crystal & symmetry & case & method & remark & substitution energy E_sub [eV] \\
\hline
Ga2Te5 & I4/m & Mo_Ga, 1 out of 8 & r²SCAN & - & 2.6 \\
Al2CuIr & Cmme & Zn_Al (14-fold site), 1 out of 24 & PBEsol & doubtful & 0.5 \\
N2ScY & Cmmm & C_N (site 4 of 4), 1 out of 24 & PBEsol & - & 4.0 \\
stannite Ag2S4SnZn & - & Pb_Ag, 1 out of 8 & PBEsol & - & 0.6 \\
CaCo4P2 & P42/mnm & Zr_Ca, 1 out of 4 & PBEsol & - & -1.1 \\
NbS3-I & - & Ti_Nb (site 2 of 2), 1 out of 8 & rVV10 & - & -0.7 \\
chalcopyrite BCuS2 & - & Ni_Cu, 1 out of 8 & r²SCAN+rVV10 & - & 0.3 \\
As4Cu2Mg2Sr3 & P-3m1 & Ca_Mg, 1 out of 8 & r²SCAN+SOC & doubtful: it includes the strain energy of another functional's geometry & -0.1 \\
S2SeY3 & P-3m1 & Sc_Y (next to 6 S), 1 out of 12 & PET-OMat-S (machine-learned potential) & - & 0.5 \\
Hg2P4SiSn & I-4 & As_P, 1 out of 16 & r²SCAN & - & 0.1 \\
LaRh6Se8 & R-3 & P substituting for Se (3-fold site), 1 in 16 & r²SCAN-L & doubtful: it includes the strain energy of another functional's geometry & 0.1 \\
hexagonal Ga2S3 & P61 & Ti_Ga (site 1 of 2), 1 out of 12 & r²SCAN+rVV10 & - & -1.1 \\
HgSe2Te2Zn3 & P3m1 & Sb_Se (next to 4 Zn), 1 out of 8 & PBEsol & - & 1.7 \\
Al5Cu2 & R-3m & In_Al (next to 12 Al), 1 out of 35 & PBEsol & - & 0.8 \\
diaboleite (Cl2CuH4O4Pb2) & - & Br_Cl (1-fold site), 1 out of 4 & HSE06 & - & 0.3 \\
AuCu2In & I-4m2 & Ag_Au, 1 out of 9 & r²SCAN & - & 0.5 \\
As2Se6Sn3 & P-3 & Sb_Sn (6-fold site), 1 out of 9 & r²SCAN+SOC & doubtful: it includes the strain energy of another functional's geometry & 1.2 \\
Bi2O9Si3 & P63/m & Re_Si, 1 out of 6 & OFR2 & doubtful: it includes the strain energy of another functional's geometry & 6.7 \\
Zn3SSe2 & Cc & As substituting for S, 1 in 6 & PET-OMat-S+D3(BJ) (machine-learned potential) & - & 2.3 \\
Sr5Ga2Bi & Fmmm & Si substituting for Ga, 1 in 8 & r²SCAN & doubtful: it includes the strain energy of another functional's geometry & -0.4 \\
Ga2O4Zn spinel & - & Sc_Ga, 1 out of 8 & PBEsol & - & -3.6 \\
InN3Sc2 & P4/mmm & Se_N (next to 1 In and 5 Sc), 1 out of 24 & PBEsol & - & 2.7 \\
S2Sn & R-3m & Mg_Sn (site 1 of 2), 1 out of 12 & r²SCAN+rVV10 & - & 0.9 \\
MAX-phase CGaMo2 & - & vanadium on the Mo site, 1 out of 16 & HSE06 & - & -1.1 \\
Ti4WRu3 & P4/mmm & Zr substituting for Ti (8-fold site), 1 in 16 & PBEsol & - & 0.5 \\
TiSi2-type Al2Ru & - & Na_Al, 1 out of 32 & r²SCAN & - & 4.0 \\
Sb4SiTe7 & P-3m1 & Bi_Si, 1 out of 4 & r²SCAN+rVV10 & - & -0.3 \\
Ag2AuGeSe4 & I-4 & Cd_Ag (site 2 of 2), 1 out of 8 & PET-OMat-S (machine-learned potential) & - & -1.0 \\
wurtzite BiIn & - & Te_Bi, 1 out of 18 & vdW-DF-cx & doubtful: it includes the strain energy of another functional's geometry & -0.3 \\
Pt4Ru5 & I4/mmm & Cu_Pt, 1 out of 12 & r²SCAN+rVV10 & doubtful: it includes the strain energy of another functional's geometry & 0.8 \\
MgMoN2 & P63/mmc & Sb_Mg, 1 out of 8 & LDA & doubtful: it includes the strain energy of another functional's geometry & 7.4 \\
CuGaHg2Te4 & I-42m & Pb_Cu, 1 out of 4 & PET-OMat-S (machine-learned potential) & - & 0.5 \\